Simulation summary

Calculations on SrZrAs2 (space group R-3m) with r2SCAN+rVV10 yield a reflectance at 450 nm of 25 %, a reflectance at 550 nm of 38 %, a reflectance at 633 nm of 45 % and a reflectance at 650 nm of 45 %.

Calculations on TaV2Mo3 (space group P4/mmm) with r²SCAN yield a reflectance at 450 nm of 56 %, a reflectance at 550 nm of 58 %, a reflectance at 633 nm of 57 % and a reflectance at 650 nm of 57 %.

With r²SCAN, we obtain for Mg₅PdAu₂Sn₂ (space group #127) a reflectance at 450 nm of 76 %, a reflectance at 550 nm of 78 %, a reflectance at 633 nm of 81 % and a reflectance at 650 nm of 82 %.

With r²SCAN, we obtain for La₂Pt₄AgSb₃ (space group #115) a reflectance at 450 nm of 47 %, a reflectance at 550 nm of 46 %, a reflectance at 633 nm of 46 % and a reflectance at 650 nm of 47 %.

With r²SCAN, we obtain for Sc3Zr (space group Imm2) a reflectance at 450 nm of 58 %, a reflectance at 550 nm of 55 %, a reflectance at 633 nm of 56 % and a reflectance at 650 nm of 55 %.

With r²SCAN, we obtain for CaPt₄Si₂ (space group #136) a reflectance at 450 nm of 51 %, a reflectance at 550 nm of 57 %, a reflectance at 633 nm of 56 % and a reflectance at 650 nm of 56 %.

With r²SCAN, we obtain for AgGa6Al (space group P-1) a reflectance at 450 nm of 81 %, a reflectance at 550 nm of 81 %, a reflectance at 633 nm of 80 % and a reflectance at 650 nm of 80 %.

Calculations on Ho2Pd2In (space group P4/mbm) with r²SCAN yield a reflectance at 450 nm of 49 %, a reflectance at 550 nm of 48 %, a reflectance at 633 nm of 52 % and a reflectance at 650 nm of 53 %.

Calculations on YPd₆Au₅ (space group #65) with r²SCAN yield a reflectance at 450 nm of 53 %, a reflectance at 550 nm of 54 %, a reflectance at 633 nm of 56 % and a reflectance at 650 nm of 56 %.

With r²SCAN, we obtain for Y₂PtGa₃ (space group #8) a reflectance at 450 nm of 44 %, a reflectance at 550 nm of 50 %, a reflectance at 633 nm of 56 % and a reflectance at 650 nm of 56 %.

With r²SCAN, we obtain for Ba₂In₂Sn₂As (space group #12) a reflectance at 450 nm of 54 %, a reflectance at 550 nm of 52 %, a reflectance at 633 nm of 51 % and a reflectance at 650 nm of 52 %.

Calculations on Mg2Rh2As (space group P4/mbm) with r²SCAN yield a reflectance at 450 nm of 48 %, a reflectance at 550 nm of 48 %, a reflectance at 633 nm of 53 % and a reflectance at 650 nm of 53 %.

With r²SCAN, we obtain for VMo₂Al (space group #131) a reflectance at 450 nm of 57 %, a reflectance at 550 nm of 58 %, a reflectance at 633 nm of 59 % and a reflectance at 650 nm of 59 %.

Calculations on LaCuZn₂Ga (space group #44) with r²SCAN yield a reflectance at 450 nm of 56 %, a reflectance at 550 nm of 56 %, a reflectance at 633 nm of 59 % and a reflectance at 650 nm of 60 %.

Calculations on ZrFe₄B₄ (space group #137) with r²SCAN yield a reflectance at 450 nm of 50 %, a reflectance at 550 nm of 54 %, a reflectance at 633 nm of 54 % and a reflectance at 650 nm of 54 %.

With r²SCAN, we obtain for La3Ir2Ge4 (space group C2/m) a reflectance at 450 nm of 43 %, a reflectance at 550 nm of 46 %, a reflectance at 633 nm of 50 % and a reflectance at 650 nm of 49 %.